gas-phase reaction RhCp(CO)(NMe3) → RhCp(CO) + NMe3 / PBE0-D3(BJ) / Rh-N distance to the leaving ligand in the reactant 2.171 Å / total Wiberg-Mayer bond order to the leaving ligand 0.33 / relaxed force constant of the bond that breaks 130 N/m / Bader charge on the leaving ligand in the reactant 0.16 e / electronic dissociation energy to unrelaxed fragments 155 kJ/mol